First-principles data

HISS predicts that In vacancy with added H near the amorphous HfO2/amorphous In3GaZn2O8 interface (3.2 Å into the amorphous In3GaZn2O8 from interface 1) (remark: one site in one model; includes a wider rearrangement of the stack; the same calculation in HSE06 missed its lab check) has a (+2/+1) charge transition level above the a-In3GaZn2O8 VBM of 1.10 eV and a (+1/0) charge transition level above the a-In3GaZn2O8 VBM of 1.29 eV. r²SCAN gives an In vacancy with added H near the interface of amorphous Al2O3 on amorphous In3GaZn2O8 (2.3 Å into the amorphous In3GaZn2O8 from interface 1) (remark: one site in one model; the glass itself may hold the carrier; the passivant doesn't stay bonded at the defect; the same calculation in HSE06 missed its lab check) a (+1/0) charge transition level above the a-In3GaZn2O8 VBM of 0.36 eV.